Calculated properties

DD-PBE0 on HSE06 geometries predicts that Al-site vanadium in alpha-aluminium oxide in R-3c (charge -1, spin 3/2, about C3 symmetry, nucleus: Al with 6 O at 1.80 to 2.00 Å, 3.23 Å from the atom with the most spin, mean of 3 alike) (remark: the isotropic part lacks core polarization) has an a_iso(²⁷Al) of 3.36 MHz and a ²⁷Al dipolar hyperfine coupling b (A∥ = a_iso + 2b) of 0.61 MHz.
DD-PBE0 on HSE06 geometries gives Sb on N's site in wurtzite AlN in P63mc (charge +1, spin 1/2, about C3v symmetry, nucleus: Al with 4 N at 1.87 to 2.12 Å, 1 Sb at 2.55 Å and 3 Al at 2.61 Å, 2.55 Å from the atom with the most spin) (remark: the isotropic part lacks core polarization) an a_iso(²⁷Al) of -27.1 MHz and a ²⁷Al dipolar hyperfine coupling b (A∥ = a_iso + 2b) of 8.71 MHz.